First-principles data

Crystal	Space group	Functional	Result
Rb₂CdHf₃O₈	R3m, no. 160	r2SCAN shifted to the HSE06 gap	index of refraction at 589 nm for light polarized perpendicular to the c-axis 1.87; refractive index along the c axis at 589 nm 1.73
MgW₄Ir₅	P4/mmm, no. 123	DFT (r2SCAN)	density of electronic states at εF 0.45 per eV per atom
NbCuGe	I4/mmm, no. 139	DFT (r2SCAN)	Nb-site Vzz -2.63 ×10²¹ V/m²; electric field gradient asymmetry η at the niobium nucleus 0.00; Nb quadrupolar coupling constant CQ (absolute value) 20.3 MHz; highest NQR transition frequency for Nb 3.39 MHz; Cu-site Vzz -3.57 ×10²¹ V/m²; electric field gradient asymmetry η at the copper nucleus 0.12
SrPd2Ge2	I4/mmm	DFT (r2SCAN)	bulk modulus K 84 GPa
LaY₂AcSe₄	P2/m, no. 10	r2SCAN+rVV10	average net Bader charge per La atom 1.40 e; average net Bader charge per Y atom 1.75 e; average net Bader charge per Ac atom 1.57 e; average net Bader charge per Se atom -1.62 e
Cs₂AgF₈	C2/m, no. 12	DFT (r2SCAN)	Cs-site Vzz -9.50 ×10²¹ V/m²; electric field gradient asymmetry η at the cesium nucleus 0.60; Cs quadrupolar coupling constant CQ (absolute value) 0.788 MHz; highest NQR transition frequency for Cs 0.162 MHz; Ag-site Vzz 1.98 ×10²¹ V/m²; electric field gradient asymmetry η at the silver nucleus 0.25
MnFe₂Te₃	P2₁/m, no. 11	r2SCAN+rVV10	Fermi-level DOS projected onto Mn 3d orbitals (per eV per Mn atom) 0.18; Fermi-level DOS projected onto Fe 3d orbitals (per eV per Fe atom) 0.71; Fermi-level DOS projected onto Te 5s orbitals (per eV per Te atom) 0.005; Fermi-level DOS projected onto Te 5p orbitals (per eV per Te atom) 0.28
SrLa4Si3O13	P63	DFT (r2SCAN)	calculated direct band gap 5.19 eV
Rb₇RhO₆	Ibam, no. 72	DFT (r2SCAN)	formation energy per atom -1.2 eV atom⁻¹
Ta₂Pd₉Ga	P4/mmm, no. 123	DFT (r2SCAN)	single-crystal elastic constant C11 285 GPa; single-crystal elastic constant C12 170 GPa; single-crystal elastic constant C13 163 GPa; single-crystal elastic constant C33 274 GPa; single-crystal elastic constant C44 93.8 GPa; single-crystal elastic constant C66 105 GPa
Y₃NiZn₃	Imm2, no. 44	DFT (r2SCAN)	total magnetic moment per atom 0.1 Bohr magnetons per atom
BaLa3Ag4	P4/mmm	DFT (r2SCAN)	maximum ρλ over the transport axes 14.1 ×10⁻¹⁶ Ω m²